The point defect Zn$_{\mathrm{Ga}}$ (next to 1 In, 1 S and 2 Se) in a sheet of InGa$_{3}$Se$_{3}$S (site fraction 1/12) was studied in HSE06 (remark: doubtful), where its electron affinity equals 5.25 eV.

Within HSE06+D3, a 2D form of NbS$_{2}$H in #160 (thickness of 4 layers) (remark: doubtful) is found to have an electron affinity of 4.03 eV.

Within GGA-PBEsol, the (11$\bar{2}$0) surface plane of trigonal dilithium hexafluorozirconate (5.0 Å thick film) is found to have an electron affinity of 2.14 eV.

The point defect Sb$_{\mathrm{Pt}}$ (next to 6 S) in a sheet of Pt$_{3}$SeS$_{5}$ (site fraction 1/9) was studied in GGA-PBEsol (remark: doubtful), where its electron affinity equals 4.54 eV.

Within PBEsol+SOC, the (001) surface plane of rock-salt strontium polonide (10.1 Å thick film) is found to have an electron affinity of 2.71 eV.

Within GGA-PBEsol, the (100) surface plane of RbAgInCl$_{6}$ in #5 (13.8 Å thick film) is found to have an electron affinity of 6.20 eV.

A 2D form of Sb$_{2}$STe$_{2}$ in #6 (1L) was studied in MS-B86bl (remark: doubtful), where its electron affinity equals 4.37 eV.

A 2D form of SiBiTe$_{3}$ in #148 (1L) was studied in r²SCAN, where its electron affinity equals 3.77 eV.